Calculated properties

## hydroxylated (101) face of α-cristobalite SiO₂ with 4.9 OH nm⁻² present as single silanols, gain peak (mostly the O-H stretch of weakly hydrogen-bonded OH bonded to Si) in the infrared difference spectrum (after less before, reacting groups only, field normal to the surface, 20 cm-1 line width) of the step O-HfCl3* + H2Se → O-HfCl2(SeH)* + HCl (earlier: HfCl4 binds at O-H and loses Cl as HCl), 1.6 nm² cell
r²SCAN+rVV10 results
remark: such values missed their lab check in r2SCAN+rVV10; the product may have lower forms
ν̃_harm: 3404 1/cm